Compound	Symmetry	System	Theory	Computed band gap Eg [eV]
AlAsIn2P2	No. 156	on the lattice of Ga2AlP2As	GW (G0W0 from PBE)	1.26